Simulation summary

1. trigonal Ta₄Sr₅O₁₅ in #164: r²SCAN formation energy -3.31 eV per atom
2. La3AgSiS7 in P63: r²SCAN formation energy -1.86 eV per atom
3. monoclinic InBi₂S₄F in #12: r2SCAN+rVV10 formation energy -0.86 eV per atom
4. Mg2CrN3 in Cmc21: r²SCAN formation energy -0.85 eV per atom
5. orthorhombic IrSbS in #29: r²SCAN formation energy -0.58 eV per atom
6. monoclinic InSb₂Se in #12: r2SCAN+rVV10 formation energy -0.26 eV per atom
7. tetragonal Bi₂GdO₄Br in #123: r²SCAN formation energy -2.13 eV per atom
8. tetragonal Sc₅GeTe₄ in #87: r²SCAN formation energy -1.27 eV per atom
9. Hf3SiO8 in P-43m: r²SCAN formation energy -3.56 eV per atom
10. monoclinic Ti₆BaO₁₂ in #12: r2SCAN+U formation energy -3.32 eV per atom
11. SrLaCrO4 in I4mm: r2SCAN+U formation energy -3.18 eV per atom
12. cristobalite-type BAsO₄: r²SCAN formation energy -1.82 eV per atom
13. hexagonal V₆Ca₁₀O₂₅ in #174: r²SCAN formation energy -3.09 eV per atom
14. cubic SrF₂ in #225: r²SCAN formation energy -4.24 eV per atom [experimental value: formation enthalpy -1215 kJ/mol (298 K)]
15. trigonal Y₂CH₂ in #164: r²SCAN formation energy -0.68 eV per atom
16. LaCrOS2 in Pnma: r²SCAN formation energy -2.29 eV per atom